{"compound": "C₆H₄F₄Br₂P₂", "space_group": "#2", "method": "rVV10", "hole mass (harmonic mean over directions) [m_e]": 1.987, "shear modulus (Hill average) [GPa]": 4.88, "Young's modulus (Hill average) [GPa]": 12.81, "Poisson's ratio (Hill average)": 0.311}
{"compound": "Ca3Sc3Sn2TaO14", "space_group": "P321", "method": "TM", "hole mass (harmonic mean over directions) [m_e]": 1.687}
{"compound": "C₃₂H₂₆P₂O₄", "space_group": "#2", "method": "rVV10", "remark": "doubtful", "hole mass (harmonic mean over directions) [m_e]": 8.049}
{"compound": "ordered Si₀.₇₅Ge₀.₂₅O₂", "space_group": "#121", "method": "rev-vdW-DF2", "hole mass (harmonic mean over directions) [m_e]": 2.635}
{"compound": "Ruddlesden-Popper Sr2TiO4", "space_group": "I4/mmm", "system": "+1% biaxial strain in the (001) plane", "method": "DFT (PBEsol)", "hole mass (harmonic mean over directions) [m_e]": 1.467, "energy relative to the unstrained cell [meV/atom]": 2.044, "mean in-plane stress, positive in tension [GPa]": 2.595}
{"compound": "C₁₄H₈N₂Se₃", "space_group": "#29", "system": "at 4 gigapascals", "method": "r2SCAN+D4", "hole mass (harmonic mean over directions) [m_e]": 2.659}
{"compound": "orthorhombic BeSiN₂", "system": "+1.5% biaxial strain parallel to (001)", "method": "rSCAN", "hole mass (harmonic mean over directions) [m_e]": 0.727}
{"compound": "HfGeO₄", "space_group": "#119", "method": "OFR2", "hole mass (harmonic mean over directions) [m_e]": 3.464}